First-principles data

Within GGA-PBEsol, a (110)-oriented tetragonal Ga$_3$FeSc$_4$ surface in P4/mmm, tetragonal (6.8-Å-thick slab) is found to have a total magnetic moment per atom of 0.07 μB per atom.

Within PET-OMat-S (machine-learned potential), Lu4Co2Sn5 in C2/m is found to have a mean atomic volume of 22.6 Å3/atom.

Within optB88-vdW, W substituting for V (site 3 of 3) in V10Si6C in P-31m (1 in 20) (remark: doubtful: it includes the strain energy of another functional's geometry) is found to have a ΔE$_{sub}$ of 0.58 eV.

The (010) surface of CrIr2Rh in Ama2 (9.3 Å film) was studied in r²SCAN, where its total magnetic moment per atom equals 0.44 μB per atom.

tetragonal Sn$_2$InZr in P4/mmm, tetragonal was studied in MACE-MPA-0 (machine-learned potential), where its modulus of rigidity (Hill average) equals 25.84 GPa, its Young's modulus E in the Hill approximation equals 69.50 GPa, its C11 equals 99.69 GPa, its C12 equals 66.59 GPa, its C13 equals 40.48 GPa and its C33 equals 187.4 GPa.

a (010)-oriented orthorhombic ZnCd$_2$S$_2$Te surface in Imm2, orthorhombic (8.4-Å-thick slab) was studied in HSE12+SOC, where its calculated band gap E$_g$ equals 2.00 eV.

monoclinic TaBiBa$_2$O$_6$ in C2/m, monoclinic was studied in HSE06, where its unit-cell parameter a equals 10.44 angstrom, its unit cell dimension b equals 6.039 angstrom and its lattice constant c equals 6.093 angstrom.

Within GGA-PBEsol, Cu-site Ga (Ga$_{\mathrm{Cu}}$) (site 3 of 3) in orthorhombic ZnCu$_5$Pt$_2$ in Pbam, orthorhombic (1-in-20 replacement) is found to have an average DOS within approximately ±0.4 eV of the Fermi level of 0.236 states/eV per atom.

Within LDA, a neutral Te monovacancy (V$_{\mathrm{Te}}$) (site 1 of 3) in monoclinic InY$_6$Te$_5$ in C2/m, monoclinic (36-atom supercell, referenced to the pure elements) (remark: doubtful: it includes the strain energy of another functional's geometry) is found to have a ΔE$_f$ of 4.26 eV.

Within r²SCAN, a neutral native O interstitial in trigonal K3TiNb2O9 in P-3m1 (30-atom cell) is found to have a largest atomic shift in the host crystal of 0.427 angstrom.

Within PET-MAD-S 1.6 (machine-learned potential), monoclinic Sr$_5$N$_2$Se$_2$ in C2/m, monoclinic is found to have a ΔE$_f$ of -1.40 eV atom⁻¹.

Within HSE06, Sn4Ge4SeSTe6 in P-1 is found to have a mean atomic volume of 27.9 Å3/atom.

hexagonal Gd2O3 in P-3m1 was studied in r²SCAN, where its maximum atom-resolved spin moment equals 6.906 Bohr magnetons.

Within GGA-PBEsol, O-site N (N$_{\mathrm{O}}$) in cubic InRuBa$_2$O$_6$ in Fm$\bar{3}$m, cubic (1-in-18 replacement) (remark: not the ground state; doubtful: the moment doesn't fit the electron count, so bands are partly filled on this k-mesh) is found to have a net spin magnetisation per cell of 5.877 Bohr magnetons and a maximum atom-resolved spin moment of 1.566 Bohr magnetons.

The (110) surface of Cs2Sb in Pnma (8.8 Å film) was studied in r²SCAN, where its electron affinity χ equals 1.25 eV.

Within HSEsol, a (11$\bar{2}$0)-oriented rhombohedral Ni$_3$PtCo surface in R3m, rhombohedral (6.4-Å-thick slab) is found to have a calculated band gap E$_g$ of 0.00 eV.